First-principles data

We ran DFT (r2SCAN) on a neutral Co monovacancy (site 3 of 3) in Ti3Nb3Co7 (No. 160) (52 atoms/cell) (remark: doubtful: two programs disagree under PBEsol) and found that its total spin magnetic moment of the cell is 27.23 Bohr magnetons. We ran DFT (r2SCAN) on a neutral Ba monovacancy in Dion–Jacobson CsBa2Nb3O10 (32 atoms/cell) and found that its total spin magnetic moment of the cell is 1.996 Bohr magnetons and its highest spin moment of any atom is 0.474 Bohr magnetons. We ran WC on N substituting for O (site 1 of 2) in ScGe2TaO8 (I-4m2) (1 in 32) and found that its total spin magnetic moment of the cell is 1 Bohr magnetons and its highest spin moment of any atom is 0.796 Bohr magnetons. We ran hybrid DFT (HSE06) on a neutral H interstitial in HgCr2O4 (No. 141) (28 atoms/cell) (remark: doubtful) and found that its total spin magnetic moment of the cell is 0.250 Bohr magnetons and its highest spin moment of any atom is 2.944 Bohr magnetons. When Mn substituting for Re in KReBr6 (R-3) (1 in 4) is calculated with hybrid DFT (HSE06) (remark: doubtful), the total spin magnetic moment of the cell is 8 Bohr magnetons and the highest spin moment of any atom is 3.602 Bohr magnetons. When Er at the Y position in YRhH6 (No. 166) (1 in every 4 substituted) is calculated with SCAN+rVV10, the total spin magnetic moment of the cell is 3 Bohr magnetons and the highest spin moment of any atom is 3.077 Bohr magnetons. When a neutral Sc monovacancy in Y4Sc2O9 (No. 12) (30 atoms/cell) is calculated with DFT (r2SCAN), the total spin magnetic moment of the cell is 1 Bohr magnetons and the highest spin moment of any atom is 0.378 Bohr magnetons. We ran DFT (r2SCAN) on C at the O position in γ-Mg2SiO4 (1 in every 32 substituted) and found that its total spin magnetic moment of the cell is 2 Bohr magnetons and its highest spin moment of any atom is 1.031 Bohr magnetons. We ran DFT (r2SCAN) on a neutral Cl monovacancy (site 3 of 3) in CuFeCl3Br (No. 1) (24 atoms/cell) and found that its total spin magnetic moment of the cell is 0.997 Bohr magnetons and its highest spin moment of any atom is 3.775 Bohr magnetons. When Mn at the Zn position in wurtzite-derived ZnSiN2 (1 in every 8 substituted) is calculated with DFT (r2SCAN), the total spin magnetic moment of the cell is 5 Bohr magnetons and the highest spin moment of any atom is 4.120 Bohr magnetons. We ran r²SCAN+rVV10 on Pt at the Zn position in kesterite Cu2ZnGeS4 (1 in every 5 substituted) and found that its total spin magnetic moment of the cell is 2 Bohr magnetons and its highest spin moment of any atom is 0.611 Bohr magnetons. When Cu at the Zn position (site 2 of 2) in BeHgZn2S4 (No. 160) (1 in every 8 substituted) is calculated with DFT (r2SCAN) (remark: doubtful: the moment doesn't fit the electron count, so bands are partly filled on this k-mesh), the total spin magnetic moment of the cell is 0.778 Bohr magnetons and the highest spin moment of any atom is 0.216 Bohr magnetons.